Compound  Case  Functional  Remark  (+4/+3) charge transition level above the a-InGa3Zn2O8 VBM [eV]  (+3/+2) charge transition level above the a-InGa3Zn2O8 VBM [eV]  (+2/+1) charge transition level above the a-InGa3Zn2O8 VBM [eV]
N_O with added H near the a-HfO2/a-InGa3Zn2O8 interface  at a depth of 0.6 Å in amorphous InGa3Zn2O8 from interface 1  HISS  one site in one model; a metastable level in HSE06; the glass itself may hold the carrier; the passivant doesn't stay bonded at the defect; includes a wider rearrangement of the stack; the same calculation in HSE06 missed its lab check  3.33  3.14  3.16